DFT results

At the r2SCAN+rVV10 level, CsNaPaS3 in P21/m shows a saturation magnetization of 0.063 T.

At the r2SCAN level, ScVPd14 in P4/mmm shows a saturation magnetization of 0.061 T and a DOS spin polarization at EF of 23 %.